Calculated properties

Task: estimate the PBEsol result for K4SeSO6 (space group P3m1) (-3% biaxial strain in the (0001) plane, other dimensions held).
Answer: total (electronic + ionic) dielectric constant 8.0

Q: What does HSE06 give for strontium carbonate (space group Imm2, orthorhombic)?
A: The calculated band gap is 6.31 eV.

Task: estimate the HSE06 result for Hf₄AuGeN₂ (space group P6̄m2, hexagonal).
Answer: N(E) within ~0.2 eV of EF 0.292 states/eV per atom

When unstrained SrFeO3 (perovskite, Pm-3m) is measured, the ordered moment is 2.7 μB (for Fe, 77 K, helical spin structure).
Task: estimate the HISS result for cubic perovskite strontium ferrate(IV) ([001] axis strained uniaxially by +4.5%).
Answer: N(E) within ~0.2 eV of EF 0.077 states/eV per atom, spin polarisation in the vicinity of the Fermi level 100 %, max. atomic spin moment ms 3.747 μB, strain energy 14.39 meV/atom and uniaxial stress (+ tensile, − compressive) 8.683 GPa

Task: estimate the rev-vdW-DF2 result for La₃YSc₄Sb₄ (space group I4mm, tetragonal) (+3.6% shear deformation between [001] and [100]).
Answer: N(E) within ~0.4 eV of EF 1.185 states/eV per atom

Q: What does r2SCAN give for Y₂RhNi (space group P4/mmm, tetragonal)?
A: The bulk modulus K is 101 GPa.

Task: estimate the EAM (force field) result for Ti2TaW3 (space group P3m1).
Answer: bulk modulus K 184 GPa

Task: estimate the MACE-MPA-0 (machine-learned potential) result for bismuth antimonate (space group Cm, monoclinic).
Answer: arithmetic mean of the Voigt and Reuss shear moduli 31.57 GPa, E_Hill 84.91 GPa, Hill-averaged Poisson ratio 0.345, aggregate compressional wave velocity VP 4.372 km/s, transverse acoustic velocity vT in polycrystalline form 2.128 km/s and elastic-constant Debye temperature TD 284.4 K

Task: estimate the HSE06 result for K2CrH5 (space group P4/mmm) (remark: doubtful: it includes the strain energy of another functional's geometry).
Answer: formation energy -0.24 eV atom⁻¹

Task: estimate the LDA result for Zr₈ZnCdGa₂ (space group P422, tetragonal).
Answer: formation energy -0.30 eV atom⁻¹

Task: estimate the HSE06 result for Ca2SeH2 (space group I4/mmm).
Answer: formation energy -1.20 eV atom⁻¹

Task: estimate the r2SCAN result for SrCdOSe (space group P6₃mc, hexagonal) (in the BaCdOSe lattice).
Answer: total (electronic + ionic) dielectric constant 13.7

Q: What does PBEsol give for B₄N₂PAs (space group R3m, rhombohedral) ([0001] axis strained uniaxially by -1.5%)?
A: The N(E) within ~0.2 eV of EF is 0.033 states/eV per atom, the strain energy is 3.415 meV/atom and the uniaxial stress (+ tensile, − compressive) is -8.221 GPa.

Q: What does PBEsol give for CaZn₃Al (space group I4mm, tetragonal)?
A: The formation energy is -0.21 eV atom⁻¹.

Task: estimate the MACE-MPA-0 (machine-learned potential) result for Ca₂ZnSnN (space group P4/mmm, tetragonal).
Answer: C44 45.30 GPa, Hill-averaged Poisson ratio 0.216, aggregate compressional wave velocity VP 5.122 km/s, transverse acoustic velocity vT in polycrystalline form 3.083 km/s and elastic-constant Debye temperature TD 367.9 K

Task: estimate the r2SCAN result for CaScZnGa (space group F-43m).
Answer: cell length a 6.957 Å, volumetric mass density 4.343 g/cm3 and avg. NN distance rNN 3.012 Å

Task: estimate the PBEsol result for LuGaB₂O₆ (space group R3̄, rhombohedral).
Answer: C13 112.7 GPa, C33 214.4 GPa, C44 76.98 GPa, Hill-averaged Poisson ratio 0.299, aggregate compressional wave velocity VP 6.857 km/s and transverse acoustic velocity vT in polycrystalline form 3.673 km/s

Q: What does SevenNet-l3i5 (machine-learned potential) give for Mg3ZnGe2O8 (space group R-3m)?
A: The V/N is 10.5 A^3/atom.

Task: estimate the PET-MAD-S 1.6+D3(BJ) (machine-learned potential) result for In₂GaAl₂As₅ (space group Imm2, orthorhombic).
Answer: bulk modulus K 64 GPa

Task: estimate the PET-OMAD-S (machine-learned potential) result for L12 trititanium aluminide (remark: without LO-TO splitting).
Answer: highest Γ-point phonon frequency 300 1/cm

Q: What does WC give for SrCa₂F₆ (space group P3̄1m, trigonal) (-0.8% biaxial strain parallel to (0001))?
A: The V/N is 16.7 A^3/atom.

Q: What does PBEsol give for LuRhAu₂ (space group P4/mmm, tetragonal) (in the ScRhAu₂ lattice)?
A: The N(E) within ~0.2 eV of EF is 0.141 states/eV per atom.

Task: estimate the r2SCAN0 result for Mg₄SiGe (space group R3̄m, rhombohedral).
Answer: calculated minimum vertical band gap 2.104 eV

Q: What does HSE06 give for LaAgOSe (space group P4/nmm, tetragonal) ([001] axis strained uniaxially by +2%)?
A: The calculated minimum vertical band gap is 2.145 eV, the strain energy is 1.586 meV/atom and the uniaxial stress (+ tensile, − compressive) is 1.282 GPa.

Task: estimate the r2SCAN+D3(BJ) result for Zn4SnGeO8 (space group C2/m).
Answer: me* 0.25 m0

Q: What does PET-OMat-S (machine-learned potential) give for K₂YBiTe₄ (space group P2/m, monoclinic)?
A: The arithmetic mean of the Voigt and Reuss shear moduli is 15.72 GPa, the E_Hill is 39.16 GPa, the Hill-averaged Poisson ratio is 0.246, the aggregate compressional wave velocity VP is 3.070 km/s, the transverse acoustic velocity vT in polycrystalline form is 1.782 km/s and the elastic-constant Debye temperature TD is 176.4 K.

Task: estimate the vdW-DF3-opt2 result for AgBrCl (space group P21/m).
Answer: N(E) within ~0.2 eV of EF 0.713 states/eV per atom

Task: estimate the MACE-MPA-0 (machine-learned potential) result for KHTe (space group P21/m).
Answer: lowest zone-center optical phonon frequency (negative if imaginary) -185.4 1/cm

Task: estimate the r2SCAN result for SrPtNi (space group Imma, orthorhombic).
Answer: V/N 18.3 A^3/atom

Task: estimate the PBEsol result for La₂PtGa₃ (space group Imm2, orthorhombic).
Answer: elastic-constant Debye temperature TD 223.6 K

Task: estimate the Stillinger-Weber (force field) result for Hg₃ZnS₄ (space group Amm2, orthorhombic) (under 2 GPa).
Answer: V/N 23.1 A^3/atom

Q: What does PBEsol give for ScAlN₂ (space group Pmm2, orthorhombic)?
A: The V/N is 9.8 A^3/atom.